First-principles data

Crystal; Space group; Theory; Average volume per atom [Å³/atom]
zirconium selenide Zr3Se; #86; DFT-r2SCAN; 21
hafnium beryllium nitride Hf4BeN2; #63; DFT-r2SCAN; 14